Q: What does r²SCAN+U give for WMnRa$_{2}$O$_{6}$ in Fm$\bar{3}$m?
A: The nearest neighbours (W–O) is 1.94 Å, the nearest neighbours (Mn–O) is 2.23 Å and the nearest neighbours (Ra–O) is 2.95 Å.

Q: What does r²SCAN give for K$_{6}$SbF$_{12}$ in R$\bar{3}$?
A: The nearest neighbours (Sb–F) is 1.90 Å and the nearest neighbours (K–F) is 2.51 Å.

Q: What does r²SCAN give for Ca2InIrO6 in P21/c?
A: The nearest neighbours (Ir–O) is 1.92 Å, the nearest neighbours (In–O) is 2.14 Å and the nearest neighbours (Ca–O) is 2.30 Å.

Q: What does r²SCAN give for RhNi$_{2}$Fe in I4/mmm?
A: The nearest neighbours (Fe–Rh) is 2.55 Å and the nearest neighbours (Ni–Ni) is 2.55 Å.

Task: estimate the r²SCAN result for BeBiKF$_{6}$ in P2$_{1}$/m.
Answer: nearest neighbours (Be–F) 1.54 Å, nearest neighbours (Bi–F) 2.31 Å and nearest neighbours (K–F) 2.75 Å

Task: estimate the r²SCAN result for MnCrTa$_{4}$ in P4/mmm.
Answer: nearest neighbours (Ta–Mn) 2.66 Å and nearest neighbours (Ta–Cr) 2.67 Å

Q: What does r²SCAN give for Cr$_{5}$Ge$_{3}$B in P6$_{3}$/mcm?
A: The nearest neighbours (Cr–B) is 2.14 Å, the nearest neighbours (Cr–Cr) is 2.45 Å and the nearest neighbours (Cr–Ge) is 2.50 Å.

Task: estimate the r²SCAN result for Ir$_{2}$FeMo in I4/mmm.
Answer: nearest neighbours (Fe–Ir) 2.69 Å and nearest neighbours (Mo–Ir) 2.69 Å

Q: What does r²SCAN give for Ag2TiIn in Fm-3m?
A: The nearest neighbours (Ag–In) is 2.87 Å and the nearest neighbours (Ag–Ti) is 2.87 Å.

Q: What does r²SCAN+rVV10 give for Bi$_{2}$Se$_{2}$ICl in P3m1?
A: The nearest neighbours (Bi–Se) is 2.84 Å, the nearest neighbours (Bi–Cl) is 2.93 Å and the nearest neighbours (Bi–I) is 3.24 Å.

Task: estimate the r²SCAN+rVV10 result for Na4PaNp3Se8 in R-3m.
Answer: nearest neighbours (Pa–Se) 2.90 Å, nearest neighbours (Np–Se) 2.93 Å and nearest neighbours (Na–Se) 3.00 Å

Q: What does r²SCAN+rVV10 give for K3AlSe3 in P21/c?
A: The nearest neighbours (Al–Se) is 2.35 Å and the nearest neighbours (K–Se) is 3.21 Å.

Task: estimate the r²SCAN result for NiCo$_{6}$Fe$_{2}$Y$_{3}$ in R$\bar{3}$m.
Answer: nearest neighbours (Fe–Co) 2.41 Å, nearest neighbours (Co–Ni) 2.51 Å, nearest neighbours (Y–Fe) 2.92 Å and nearest neighbours (Y–Co) 2.93 Å

Task: estimate the r²SCAN result for TiLi$_{2}$OS$_{2}$ in P2$_{1}$/c.
Answer: nearest neighbours (Ti–O) 1.84 Å, nearest neighbours (Li–O) 2.07 Å, nearest neighbours (Ti–S) 2.22 Å and nearest neighbours (Li–S) 2.51 Å

Task: estimate the r²SCAN result for SmRe₄Si₂ in P4₂/mnm.
Answer: nearest neighbours (Re–Si) 2.45 Å and nearest neighbours (Sm–Si) 3.01 Å

Task: estimate the r²SCAN result for Al$_{3}$Mo in Immm.
Answer: nearest neighbours (Al–Al) 2.69 Å and nearest neighbours (Mo–Al) 2.69 Å

Q: What does r²SCAN+rVV10 give for Mo$_{2}$NbTe$_{4}$Se$_{2}$ in R3m?
A: The nearest neighbours (Nb–Se) is 2.62 Å and the nearest neighbours (Mo–Te) is 2.71 Å.

Task: estimate the r²SCAN result for Ca2RhSbO6 in P21/c.
Answer: nearest neighbours (Sb–O) 1.98 Å, nearest neighbours (Rh–O) 2.06 Å and nearest neighbours (Ca–O) 2.30 Å

Q: What does r²SCAN+rVV10 give for Al$_{2}$MgSe$_{4}$ in I$\bar{4}$2m?
A: The nearest neighbours (Al–Se) is 2.41 Å and the nearest neighbours (Mg–Se) is 2.56 Å.

Q: What does r²SCAN give for Ga$_{3}$Ir$_{4}$V in I4/mmm?
A: The nearest neighbours (Ir–Ga) is 2.62 Å and the nearest neighbours (V–Ir) is 2.62 Å.

Task: estimate the r²SCAN result for LaZrPd6 in P4/mmm.
Answer: nearest neighbours (Pd–Pd) 2.80 Å, nearest neighbours (Zr–Pd) 2.80 Å and nearest neighbours (La–Pd) 2.90 Å

Q: What does r²SCAN give for Fe$_{10}$ScY in Pmmm?
A: The nearest neighbours (Fe–Fe) is 2.42 Å, the nearest neighbours (Sc–Fe) is 2.83 Å and the nearest neighbours (Y–Fe) is 2.94 Å.

Task: estimate the r²SCAN result for Al$_{3}$RuHf$_{2}$ in R$\bar{3}$m.
Answer: nearest neighbours (Ru–Al) 2.60 Å and nearest neighbours (Hf–Al) 3.01 Å

Task: estimate the r²SCAN result for Ir$_{3}$Fe in I4/mmm.
Answer: nearest neighbours (Fe–Ir) 2.69 Å and nearest neighbours (Ir–Ir) 2.69 Å